Calculated properties

HCO adsorbed on Mo(110) precovered with 2.3 (EtCp) per nm², 1.75 nm² cell / rev-vdW-DF2 / Bader charge on the adsorbate (net): -1.20 e / adsorption-induced work function shift Δφ: 0.07 eV / ω_max of the adsorbate (harmonic): 2856 1/cm
adsorbed Rh(CH3)(PF3)2 on Rh(100) / rev-vdW-DF2 (remark: a bond is so stretched that an adsorbate may be little more than its pieces) / Bader charge on the adsorbate (net): -0.17 e / work function change upon adsorption at one adsorbate per 1.82 nm²: 0.05 eV / ω_max of the adsorbate (harmonic): 2995 1/cm